DFT results

According to GGA-PBEsol, Pr-doped monoclinic HfO2 (P21/c) with Pr on 12.5% of cation sites and charge-compensating vacancies on 3.12% of O sites (stress-free, one quasi-random Hf28Pr4O62 cell) has an εr^S (static, mean) of 18.8, a smallest eigenvalue of the static εr tensor at zero strain change of 16.2, an intermediate principal static dielectric constant at constant strain of 19.3 and a maximum principal static dielectric constant, strain-clamped of 21.0.
According to PBEsol ΔSCF on r2SCAN+rVV10 geometries, a C atom (bonded to H and 2 C, and to 2 W of the surface) of intact adsorbed hexafluoroacetylacetone (enol) on bare W(110) (coverage 0.88 per nm²) (remark: its lab check passed, but had no case like this) has a binding energy of the C 1s photoemission line (zero at the Fermi level, calibrated using one measured line) of 284.64 eV.
According to LAK on r2SCAN geometries, a Ga atom (bonded to 4 O at 1.81 to 1.93 Å) in amorphous In-Ga-Zn oxide (In:Ga:Zn = 2:2:1) (defect-free, quenched sample 1) (remark: such values missed their lab check; a learned potential made the glass) has a ⁷¹Ga quadrupole coupling C_Q (eQV_zz/h) of 24.0 MHz.
At the r²SCAN level, an In atom (bonded to 6 O; 3.45 Å from the defect) at an O vacancy holding two H (charge 0; as two H on metals; the missing O was bonded to 1 In and 2 Ga; nearest metals Ga at 1.8 Å, In at 2.1 Å, Ga at 2.9 Å, Ga at 3.0 Å and Ga at 3.3 Å) in amorphous indium-gallium oxide (1:1 In:Ga) (remark: such values missed their lab check, which had only other elements; a learned potential made the glass; includes a lasting rearrangement of the glass) shows a QCC C_Q for In-115 of -257 MHz and a quadrupolar asymmetry parameter ηQ of 0.38.
According to PBE0-D3(BJ) on r2SCAN+rVV10 geometries, one Kr atom in amorphous Si3N4 (at one cell's lowest site, centred 2.24 Å from the nearest atom of the undisturbed glass, closest contact Kr to N 2.58 Å) (remark: not checked against measurements; a learned potential made the glass) has an E_sol (vs. free gas, < 0 if bound) of 3.23 eV.
According to r2SCAN with a full core hole, an O atom (neighbours In at 2.10 Å (which has 5 O), In at 2.12 Å (6 O), In at 2.12 Å (5 O); 2.23 Å from the defect) at an O vacancy (charge +2; the missing O was bonded to 3 In; nearest metals In at 2.2 Å, In at 2.2 Å, In at 2.7 Å, In at 3.4 Å and In at 3.6 Å) in amorphous mixed oxide of indium, gallium and zinc in the atomic proportions 3:1:1 (1 eV broadening, energy scale calibrated to ZnO's measured peak) (remark: not checked against measurements; a learned potential made the glass; includes a lasting rearrangement of the glass) has a cross section at the 1st of 3 maxima in the O K-edge NEXAFS spectrum of 1.32 Mb, a cross section at the 2nd of 3 maxima in the O K-edge NEXAFS of 0.61 Mb and a maximum cross-section of the 3rd of 3 peaks in the O K-edge absorption spectrum of 0.57 Mb.
According to rev-vdW-DF2, aniline adsorbed on TiN(111), with a full layer of NH in the places of the next N (coverage 1.08 per nm², intact) (remark: not checked against measurements; an idealized termination) has an electronic adsorption energy ΔE_ads, exothermic negative of -0.50 eV.
At the r²SCAN level, the I2 stacking fault on (0001) in AlN [P63mc] (with 10×10²⁰ free holes per cm³) (remark: not checked against measurements) shows a planar fault energy of 209 mJ/m².
According to PBE0-D3(BJ)//ωB97X-D3(BJ), the gas-phase dissociative electron attachment e⁻ + FeCl2(CO)3 → FeCl2(CO)2⁻ + CO (remark: not checked against measurements; a ground state's spin is unsure) has a thermochemical reaction threshold ΔE(0 K) of -2.43 eV.
At the B2GP-PLYP-D3(BJ)//ωB97X-D3(BJ) level, the gas-phase dissociation SbS → Sb + S (remark: not checked against measurements) shows a BDE at 0 K of 3.58 eV.
According to scalar-relativistic r2SCAN, a single gas-phase pair of neutral V and Y atoms (lowest electronic state found, spin-unrestricted) has an excess of α over β electrons at an interatomic distance of 1.8 Å of 2.
According to rev-vdW-DF2 on r2SCAN+rVV10 geometries, one H2 molecule in ZrO2 with an amorphous structure (at one cell's lowest site, centred 2.39 Å from the nearest atom of the undisturbed glass, closest contact H to O 2.18 Å) (remark: not checked against measurements; a learned potential made the glass; for the intact gas, which may also react with the glass) has an E_sol (vs. free gas, < 0 if bound) of 0.11 eV.
According to r²SCAN, nitrogen substituting for oxygen in amorphous indium gallium zinc oxide (In:Ga:Zn = 2:1:3) (at an O site originally bonded to In at 2.05 Å, Zn at 2.16 Å, In at 2.28 Å, In at 2.29 Å) (remark: a learned potential made the glass; not checked against measurements, and a related check on crystals missed; a single hole may be bound too weakly; one site in one model) has a charge-state transition level (+/0) under the CBM of 0.32 eV, a charge-state transition level (0/−) under the CBM of 0.29 eV, a charge-state transition level (+/0) referenced to the VBM of 0.68 eV and a charge-state transition level (0/−) referenced to the VBM of 0.71 eV.
At the r²SCAN level, H interstitial in an amorphous SiO2 stack sandwiched between TiN(001) electrodes, with 1.7 more O atoms per nm² (3.2 Å inside the electrode from interface 1, 8.6×10¹³ per cm²) (remark: one site in one model; only its sign was checked against measurements) shows a ΔΦe, positive for increasing effective work function of 0.00 eV.
At the HSE06 on r2SCAN geometries level, an In atom (bonded to 5 O; to 6 O without the defect; 2.44 Å from the defect) at an O vacancy (charge 0; the missing O was bonded to 3 In and 1 Ga; nearest metals Ga at 1.6 Å, In at 1.9 Å, In at 2.4 Å, In at 2.4 Å and Ga at 3.5 Å) in amorphous mixed oxide of indium, gallium and zinc in the atomic proportions 2:1:2 (remark: such values missed their lab check, which had only other elements; a learned potential made the glass) shows a QCC C_Q for In-115 of 120 MHz.
According to r²SCAN, interstitial In in zinc-blende InP [F-43m] (charge +3, atom: In with 4 P at 2.58 Å and 6 In at 3.17 Å, part of the defect) has a net Bader charge on In in the ground state of 0.81 e and a change in In Bader charge relative to the perfect crystal of -0.01 e.
At the HSE06 level, a Cu interstitial next to a B substitutional on Si in α-quartz SiO2 [P3_221, no. 154] (charge -1, spin 1/2, about C2 symmetry, nucleus: Si with 4 O at 1.65 to 1.71 Å and 1 Cu at 2.34 Å, 2.34 Å from the atom with the most spin) (remark: this charge is never the stable one; the isotropic part lacks core polarization) shows a ²⁹Si isotropic hyperfine coupling constant of -313 MHz and a b(²⁹Si) (A∥ = a + 2b) of -21.8 MHz.
According to optB88-vdW//rev-vdW-DF2, the reaction Ru(EtCp)(dmpd)* → Ru(cyclo[C(CHCH3)CHCHCHCH])(dmpd)* + H* on Ru(10-11) (dmpd: 2,4-dimethylpentadienyl) (remark: the same calculation in rev-vdW-DF2 missed its lab check) has a barrier height from the adsorbed reactant to the transition state of 0.50 eV and a transition-state energy relative to the gas-phase reactant of -1.25 eV.
At the r²SCAN level, interstitial F at the coincidence interface of RuAl(110) with Ti-terminated TiN(111) (one solute atom per 1.64 nm², matched at 13:21 surface cells, rotated by 11.3°, TiN strained by 1.7% and -1.2%) (remark: this method missed its lab check; an idealized interface, with no sites tried inside the TiN; the conductor would break within itself first) shows a ΔW_sep per solute atom (Rice-Wang), solute on the TiN fracture surface, negative for embrittlement of -3.29 eV and a shift in the work of separation per unit interface area due to segregation, for cleavage leaving the solute on TiN of -0.32 J/m^2.
According to optB88-vdW//rev-vdW-DF2, the reaction Al(C2H5)(CH3O)* → Al(CH3O)* + C2H5* on Al-terminated Al3Ta(110) (remark: this method puts whole depositions too far uphill) has a reaction energy at infinite separation of the adsorbed species of 0.83 eV.
At the LAK on r2SCAN geometries level, an O atom (bonded to 3 In at 2.03 to 2.10 Å) in amorphous In-Ga-Zn oxide (In:Ga:Zn = 1:4:1) (defect-free, quenched sample 2) (remark: such values missed their lab check; a learned potential made the glass) shows a nuclear quadrupole coupling constant C_Q of ¹⁷O of 5.76 MHz.
At the r2SCAN-D4/SMD//B3LYP-D4 with 12 explicit outer waters level, the loss of H⁺ from C6H9NO6 to give C6H8NO6⁻ in water (ligand, in any protonation state: nitrilotriacetate) (remark: the method's mean absolute error on like measurements is 2.0 log units; a structure keeps a stray imaginary mode) shows a pK_a at 25 °C of 0.6.
At the HSE06 level, an O-site vacancy next to a N substitutional on O in monoclinic InGaZnO4 [P2/m, no. 10] (with its cations ordered, on the O site with 2 Ga + 2 Zn neighbours at a mean 2.03 Å and the O site with 3 In + 1 Zn neighbours at a mean 2.12 Å, net spin 1 μB at charge +2 and 0 μB at charge +1, in a metastable form at charge +1) (remark: the pair isn't bound at some charges; such energies were too low in their lab check) shows a vertical photoluminescence energy for electron capture at charge +2 of 0.46 eV, a vertical optical ionization energy, electron to the conduction band, initial charge state +1 of 2.62 eV, a vertical emission energy for radiative hole capture at charge state +1 of 0.40 eV and a vertical optical transition energy for hole ionization at q = +2 of 2.56 eV.
At the r2SCAN+rVV10 level, the etch step (*Si)2(*SiCl)Si• + Br2(g) → (*Si)2(*SiCl)SiBr + Br(g) (the dangling bond taking Br from Br2) on Si(100)-(2×1), with one Cl on each dimer atom (1.18 nm² cell) shows a length of the newly formed Si-Br bond in the product of 2.22 Å.
According to HSE06 + a hydrogenic model with r2SCAN's band mass, a Si interstitial in wurtzite CdSe [P6_3mc, no. 186] (remark: a lower state may be missing; spin-orbit coupling matters here, and is left out; this method missed its lab check) has a charge-state transition level (2+/+) referenced to the VBM of 1.52 eV and a charge-state transition level (2+/+) under the CBM of 0.07 eV.
At the r2SCAN+SOC + Boltzmann transport with a constant relaxation time level, hexagonal Zr5Ir3 [P6_3/mcm, no. 193] (r2SCAN structure) (remark: the same calculation in r2SCAN missed its lab check on Hall coefficients for a constant mean free path; so anisotropic that a polycrystal's value can lie far from the mean) shows an ordinary Hall coefficient for B ∥ a and ωcτ ≪ 1 at 295 K (RH < 0 for electrons) of -0.796 ×10⁻¹⁰ m³/C, an ordinary part of the weak-field Hall coefficient at 295 K for H//c (RH < 0 if electron-like) of -48.4 ×10⁻¹⁰ m³/C and a 295 K ordinary Hall coeff. (low field, avg. over directions, − for electrons, + for holes) of -16.7 ×10⁻¹⁰ m³/C.
At the DD-PBE0 on HSE06 geometries level, a substitutional Cl atom in diamond (C) (charge -1, spin 1, about C2v symmetry, nucleus: Cl with 4 C at 1.73 to 2.08 Å, part of the defect, 2.08 Å from the atom with the most spin) (remark: the isotropic part lacks core polarization) shows an isotropic part of the ³⁵Cl hyperfine interaction of 250 MHz and an anisotropic HFCC b for ³⁵Cl (A∥ = a_iso + 2b) of -17.4 MHz.
According to r²SCAN, La,Ce-codoped polar orthorhombic (Pca2_1) HfO2 with La on 6.25% and Ce on 3.12% of the cation sites and compensating vacancies on 1.56% of the O sites (stress-free, one quasi-random Hf29La2CeO63 cell, single domain, axis 1 the long one and 3 along the polarization as counted from fluorite) (remark: not checked against measurements) has an elastic modulus C44 of 88 GPa, an elastic modulus C55 of 74 GPa and an elastic modulus C66 of 112 GPa.
At the HSE06 ΔSCF on r2SCAN+rVV10 geometries level, a C atom (bonded to 3 H and Si) of gaseous methylsilane (SiH3Me) (isolated molecule) shows a C 1s core ionization energy (vacuum-level reference, calibrated using one measured peak) of 290.43 eV and a shift in C 1s core ionisation energy relative to carbon attached to 4 H in CH4 gas of -0.41 eV.
According to r2SCAN ΔSCF on r2SCAN+rVV10 geometries, a Cl atom (bonded to Zr; one of 3 alike) of intact adsorbed ZrCl4 on non-crystalline Al2O3 carrying 7.2 fluorine atoms per nm² of surface (coverage 0.90 per nm²) (remark: not checked against measurements; one small patch, and a learned potential made the glass; the surface is metastable, as it has a lower form; a bond of the surface opens) has a ΔBE(Cl 2p3/2) vs. Cl bonded to Zr in ZrCl4(g) of -1.13 eV, a Cl 2p3/2 XPS shift due to initial-state effects, relative to Zr-bound Cl in ZrCl4 vapor of -0.30 eV and a final-state relaxation contribution to the Cl 2p3/2 chemical shift from chlorine bonded to zirconium in the free ZrCl4 molecule of -0.83 eV.
According to HSE06, Ga on In's site next to a vacancy of In in bixbyite In2O3 [Ia-3] (charge 0, spin 1/2, on the In site with 6 O at a mean 2.19 Å and the In site with 6 O at a mean 2.19 Å, about C1 symmetry, nucleus: O with 1 O at 1.31 Å and 2 In at 2.44 to 2.47 Å, 1.31 Å from the atom with the most spin) (remark: the sign means little, as η is near 1) has an e²qQ/h for ¹⁷O of -14.0 MHz and an electric field gradient asymmetry parameter of 0.91.
At the r²SCAN level, polar Pca2₁ ZrO2 containing Zn on 6.25% of cation sites together with compensating O-site vacancies on 3.12% of O sites (stress-free, one quasi-random Zr30Zn2O62 cell, lowest unconstrained path found for polarization reversal in 32 formula units) (remark: not checked against measurements) shows an energy barrier to polarisation reversal, ΔEb of 8.3 meV per formula unit.